a-InGaZnO₄ (cooling rate 3 K/ps), Ga atom (bonded to 6 O; to 5 O without the defect; 2.41 Å from the defect) at interstitial H (charge -1; as a hydroxyl; nearest metals Ga at 2.4 Å, Ga at 2.5 Å, Zn at 2.5 Å, Ga at 2.6 Å and In at 2.7 Å) by HSE06 on r2SCAN geometries (remark: such values missed their lab check; a learned potential made the glass; metals trap two of the electrons, and in HSE06 such forms are almost never as stable as charge +1; includes a lasting rearrangement of the glass) => quadrupole interaction constant C_Q of the ⁷¹Ga nucleus 17.2 MHz